According to r2SCAN meta-GGA, CoCuGe₂Ni (space group Pmma, #51) has a number of electrons in occupied 4s states per Ge atom of 1.5, a mean energy of the filled germanium 4s states measured from the Fermi level of -9.47 eV, a number of electrons in occupied 4p states per Ge atom of 3.0 and a mean energy of the filled germanium 4p states measured from the Fermi level of -4.30 eV.

At the r2SCAN meta-GGA level, Al₂BaNi₂ (space group P4/nmm, #129) shows a number of electrons in occupied 5p states per Ba atom of 5.9, a mean energy of the filled barium 5p states measured from the Fermi level of -13.28 eV, a number of electrons in occupied 3d states per Ni atom of 9.0, a mean energy of the filled nickel 3d states measured from the Fermi level of -1.82 eV, a number of electrons in occupied 3p states per Al atom of 2.4 and a mean energy of the filled aluminum 3p states measured from the Fermi level of -2.63 eV.

According to r2SCAN meta-GGA, Dy2Cu12Ga5 (space group R-3m) has a number of electrons in occupied 4p states per Ga atom of 2.7 and a mean energy of the filled gallium 4p states measured from the Fermi level of -4.04 eV.

According to r²SCAN+rVV10, MnNa₂Te₆Zr₂ (space group C2/m, #12) has a number of electrons in occupied 3d states per Mn atom of 5.4, an occupied Mn 3d band centre relative to the VBM of -3.26 eV, a number of electrons in occupied 4d states per Zr atom of 2.7, a number of electrons in occupied 5s states per Te atom of 1.8, an occupied Te 5s band centre relative to the VBM of -10.90 eV and a number of electrons in occupied 5p states per Te atom of 4.7.